DFT results

* brownmillerite Sr2In2O5 [Ima2], (010) surface: band alignment in G0W0 (on r²SCAN's bands) (remark: about 1.2 eV less on a face of like energy) electron affinity χ of the lowest-energy surface from G_0W_0 3.98 eV
* Cs2AgNbS4 [Fddd, no. 70]: r2SCAN shear elastic modulus 8 GPa, elastic modulus (E) 20 GPa
* LiAlGeTe4 [I-4], (100) surface: r²SCAN+rVV10 E_vac − E_VBM 5.02 eV
* Sc5Si3 [P63/mcm]: r2SCAN mean formation energy of a set of vacancies 2.07 eV